Q: What does r2SCAN ΔSCF on r2SCAN+rVV10 geometries give for a surface Ti atom (bonded to 5 N, and to O of the adsorbate; 0.1 Å below the adsorbate-free surface's top heavy atom; one of 3 alike) beside intact adsorbed tricarbonyl(1,3-cyclohexadiene)ruthenium on pristine TiN (100) facet (adsorbate coverage of 0.86 per nm²) (remark: its lab check passed, but had no case like this; its calibration, in a metal, may not carry over)?
A: The core-level Ti 2p3/2 binding energy (from the Fermi level, calibrated to one measured line) is 454.91 eV.